{"compound": "monoclinic HfO2", "space_group": "P21/c", "system": "Ir on Hf's site, charge +2, spin 3/2, about C1 symmetry, nucleus: Hf with 7 O at 2.02 to 2.40 Å, 3.39 Å from the atom with the most spin", "method": "PBEsol on HSE06 geometries", "remark": "the ground state is unsure", "∫(ρ↑ − ρ↓) dV over the atom's Voronoi cell [electrons]": 0.007}